rock-salt TiC | DFT (r2SCAN) | Debye characteristic temperature from elastic data: 956.1 K [expt.: Debye temperature 929 K (300 K)]